DFT results

DFT (r2SCAN) predicts that Zr₄Ni₄LiAg (#127) has a density of 7.177 g/cm³, a mean distance to the nearest neighbour of 2.650 Å, a lattice constant a of 7.181 Å and a lattice constant c of 6.412 Å.

DFT (r2SCAN) predicts that Ru₄IrNi (#156) has a density of 13.72 g/cm³, a mean distance to the nearest neighbour of 2.591 Å, a lattice constant a of 2.691 Å, a lattice constant c of 12.64 Å and a mean distance from the Ir site to its 12 nearest neighbours of 2.686 Å.